Computed values

- TiAl3-type Pd3In (I4/mmm), Ag substituting for In, 1 in 8: r²SCAN electronic DOS in a window of about ±0.4 eV centered on the Fermi energy 0.590 states/eV per atom